First-principles data

At the r2SCAN meta-GGA level, Pb₂SnSSe₂(100) (space group No. 44) (film thickness 6.3 Å) shows a conduction band minimum below the vacuum level of 4.2 eV.
According to BEEF-vdW, Ta4W5 (space group I4/mmm) has a density of states within about 0.2 eV of the Fermi energy of 0.612 states/eV per atom.
According to r²SCAN+SOC, a neutral Si-on-Ag antisite in BaAgSi (space group Immm) (24-atom cell) has a density of states within about 0.4 eV of the Fermi energy of 0.551 states/eV per atom.
According to LAK, C15 TiCo2 (space group Fd-3m) has a density of states within about 0.4 eV of the Fermi energy of 1.295 states/eV per atom.
At the DFT (PBEsol) level, a 2D sheet of As₄S₃Te₃ shows an a of 3.776 Å, a unit-cell edge length b of 6.686 Å and an out-of-plane distance between the outermost atoms of 6.739 Å.
At the TASK level, Cl substituting for S (Cl_{S}) in CsAcS₂ (space group No. 166) (1 out of 14) (remark: doubtful) shows a M_tot per cell of 0.215 μ_B and a largest atomic spin magnetic moment of 0.016 μ_B.
At the HSE06 hybrid DFT level, FrLiTe (space group No. 129) shows a computed E_gap of 2.6 eV.
At the HSE06 hybrid DFT level, W substituting for Sc (next to 3 C) in Sc3GaCN (space group P-3m1) (1 in 18) shows a substitutional energy of -2.2 eV.
At the DFT (PBEsol) level, Li₂BeGe (space group No. 216) shows a V/N of 12 Å3/atom.
According to HSE06 hybrid DFT, Co₃Ni(112̄0) (space group No. 166) (film thickness 7.3 Å) has an E_vac − E_F of 4.2 eV.
According to EV93, MgHg₂Se₃(100) (space group No. 44) (film thickness 4.3 Å) has a VBM depth below vacuum of 5.3 eV.
According to PBEsol+D3(BJ), Ga₂BN₂P(100) (space group No. 44) (film thickness 9.6 Å) has a computed E_g (direct) of 1.693 eV.
According to HSEsol, Au substituting for Ru (Au_{Ru}) (site 5 of 5) in RuIr (space group No. 8) (1 out of 15) has a density of states within about 0.4 eV of the Fermi energy of 0.755 states/eV per atom.
According to PBEsol+D3, Cu₂AlBS₄ (space group No. 5) has a V/N of 16 Å3/atom.
According to PBEsol+DMFT, neutral Pt on the Ti site (Pt_{Ti}) in TiPtSTe₃ (space group No. 156) (cell size N_atoms = 24) has a largest persistent d-electron local moment in the paramagnet of 0.256 μ_B and a largest instantaneous d-shell moment m_inst of 1.504 μ_B.
According to N12, MnCu3Te4 (space group P-43m) (remark: doubtful: it includes the strain energy of another functional's geometry) has an E_f of -0.1 eV per atom.
At the r2SCAN meta-GGA level, IrRh₄ (space group No. 87) shows an E_f of 0.0 eV per atom.
According to DFT-LDA, CdGaAsS(112̄0) (space group No. 160) (film thickness 4.0 Å) has a VBM depth below vacuum of 5.9 eV.
At the DFT-LDA level, BaSn₅Te₆(010) (space group No. 12) (film thickness 20.4 Å) (remark: doubtful: it includes the strain energy of another functional's geometry) shows an E_surf of 0.5 J m-2.
According to r2SCAN meta-GGA, Cr₄Fe₅ (space group No. 139) has a V/N of 11 Å3/atom.
At the HSE06+D3(BJ) level, CuC₂N₃ (space group No. 63) shows a computed largest gap near E_F of 3.755 eV and a computed electronic gap between occupied and empty levels of 3.755 eV.
At the MS1 level, Hf₂Pt₂GaBi(110) (space group No. 122) (film thickness 4.5 Å) shows an E_vac − E_F of 4.1 eV.
At the HSE06 hybrid DFT level, the (001) surface of CsAu2F7 (space group C2/c) (12.6 Å film) shows a VBM depth below vacuum of 9.2 eV.
According to r2SCAN meta-GGA, Y₅Bi₄S(110) (space group No. 87) (film thickness 13.6 Å) (remark: doubtful) has a density of states within about 0.2 eV of the Fermi energy of 0.266 states/eV per atom.